Calculated properties

[DFT-r2SCAN] Zr2Si (space group P-62m): resistivity at 300 K = 42.1 μΩ cm [expt.: Zr2Si (tetragonal, I4/mcm): resistivity = 49.4 μΩ cm]
[DFT-PBEsol] orthorhombic La2RhNi2 (space group Immm, #71): resistivity at 300 K = 75.1 μΩ cm
[DFT-r2SCAN] HfNi6Sb (space group P4/mmm): resistivity at 300 K = 29.7 μΩ cm
[DFT-r2SCAN] Zr2CO (space group R-3m): resistivity at 300 K = 17.0 μΩ cm
[DFT-PBEsol] hexagonal Zr2CSb (space group P63/mmc, #194): resistivity at 300 K = 22.2 μΩ cm
[DFT-r2SCAN] orthorhombic LaZn4In (space group Cmmm, #65), at the lattice parameters of LaCu4In: resistivity at 300 K = 15.3 μΩ cm
[DFT-r2SCAN] tetragonal TaCu (space group P4/mmm, #123): resistivity at 300 K = 14.9 μΩ cm
[DFT-PBEsol] BaSrMg (space group F-43m) (remark: doubtful: two programs disagree under PBEsol): resistivity at 300 K = 87.9 μΩ cm
[DFT-r2SCAN] Mo6SiAs (space group Pm-3): resistivity at 300 K = 15.0 μΩ cm
[DFT-PBEsol] trigonal YSc2S3 (space group P-3m1, #164): resistivity at 300 K = 25.3 μΩ cm
[DFT-r2SCAN] monoclinic Sr2ZnAl6 (space group C2/m, #12), at the lattice parameters of Ca2ZnAl6: resistivity at 300 K = 17.3 μΩ cm
[DFT-PBEsol] hexagonal Ti4C2SbAs (space group P-6m2, #187): resistivity at 300 K = 29.8 μΩ cm
[DFT-PBEsol] orthorhombic AgCuZn2 (space group Pmmn, #59): resistivity at 300 K = 5.8 μΩ cm
[DFT-PBEsol] orthorhombic MgScInSi (space group Pmmm, #47): resistivity at 300 K = 18.3 μΩ cm
[DFT-PBEsol] tetragonal TiZr5N6 (space group P4/mmm, #123): resistivity at 300 K = 19.2 μΩ cm
[DFT-r2SCAN] orthorhombic Ta3Mo5 (space group Cmmm, #65): resistivity at 300 K = 4.6 μΩ cm
[DFT-PBEsol] CuZn2Ga (space group Pmm2): resistivity at 300 K = 8.2 μΩ cm
[DFT-r2SCAN] WNi2Al (space group P63/mmc): resistivity at 300 K = 100.0 μΩ cm
[DFT-r2SCAN] trigonal WTi5C4Si2 (space group P3m1, #156): resistivity at 300 K = 26.9 μΩ cm
[DFT-r2SCAN] tetragonal Hf3RuZn2 (space group P4/mmm, #123): resistivity at 300 K = 29.3 μΩ cm
[DFT-PBEsol] monoclinic Ta3CuAl2 (space group P2/m, #10): resistivity at 300 K = 24.0 μΩ cm
[DFT-PBEsol] tetragonal CdPtNiZn (space group I-4m2, #119): resistivity at 300 K = 4.9 μΩ cm
[DFT-PBEsol] trigonal Pt3In2Cu (space group P-3m1, #164), at the lattice parameters of Pt3Ag2Cu: resistivity at 300 K = 9.0 μΩ cm
[DFT-PBEsol] SrCaSi4 (space group I-4m2): resistivity at 300 K = 27.1 μΩ cm
[DFT-PBEsol] cubic RhCuAl2 (space group Fm-3m, #225): resistivity at 300 K = 11.7 μΩ cm
[DFT-PBEsol] cubic Ta3Te (space group Pm-3n, #223): resistivity at 300 K = 36.5 μΩ cm
[DFT-r2SCAN] Ti2MoPd (space group P4/mmm): resistivity at 300 K = 20.8 μΩ cm
[DFT-r2SCAN] tetragonal Ti4Ru3In (space group P4/mmm, #123): resistivity at 300 K = 34.5 μΩ cm
[DFT-r2SCAN] cubic CuNiSb (space group F-43m, #216): resistivity at 300 K = 7.2 μΩ cm
[DFT-r2SCAN] CaPt4Ag (space group F-43m): resistivity at 300 K = 25.2 μΩ cm
[DFT-PBEsol] tetragonal TiGa2Al (space group I4/mmm, #139): resistivity at 300 K = 11.7 μΩ cm
[DFT-r2SCAN] orthorhombic VIr3 (space group Pmmn, #59): resistivity at 300 K = 23.6 μΩ cm